Simulation summary

## (10-14) Ni23Y6 surface (space group R3m)
DFT (r2SCAN) results
surface energy γ: 1.94 J/m²

## Zr2Ba2SeS5 (space group Pmc2_1)
r2SCAN+rVV10 results
total magnetic moment per atom: 0.00 μB per atom

## Sc4Ni5Mg10O21 (space group C2/m)
HSE06 (on a learned potential's structures, which DFT didn't relax again where its forces were small, with any size correction from that potential's own relaxations, and in HSE06's lattice) results
copper interstitial migration energy along the most favorable pathway (HSE06): 3.41 eV

## (11-2) Co4GeP3 surface (space group P2_1/m)
DFT (r2SCAN) results
remark: on (11−2), next to Co
r2SCAN dissociative adsorption energy of H2 (adjacent fragments): -0.13 eV

## CuMg4O5 (space group Pnnm), (130) surface
r2SCAN+U results
surface energy γ: 1.09 J/m²

## delafossite ScCuO2 (space group R-3m)
DFT (r2SCAN) results
density ρ: 4.59 g/cm3
cohesive energy: 5.99 eV/atom

## V8GeSi9As6 (space group Pmm2)
DFT (r2SCAN) results
total magnetic moment per atom: 0.00 μB per atom

## Al2PtLi2 (space group R-3m)
DFT (r2SCAN) results
total magnetic moment per atom: 0.00 μB per atom

## BaPbHf2O6 (space group Fm-3m)
DFT (r2SCAN) results
calculated lowest direct bandgap: 3.66 eV

## (201) DyOF surface (space group P4/nmm)
DFT (r2SCAN) results
surface energy γ: 1.01 J/m²

## ThSr2Si4O12 (space group P4/nbm)
DFT (PBEsol) results
cell volume per atom: 13.7 Å³/atom

## CaYAlTiO6 (space group Pc), (112) surface
DFT (r2SCAN) results
surface energy γ: 1.50 J/m²

## Mg2ZnWN4 (space group Pmn21), (110) surface
r2SCAN+rVV10 results
ionization potential: 5.19 eV

## (0001) CdMgSr3Sb2Te2 surface (space group P3m1)
r2SCAN+rVV10 results
surface energy γ: 0.61 J/m²

## (11-2) TaSc4C4 surface (space group C2/m)
DFT (PBEsol) results
surface energy γ: 1.43 J/m²

## LaTaO4 (space group Pna21)
HSEsol results
enthalpy of formation: -3.43 eV/atom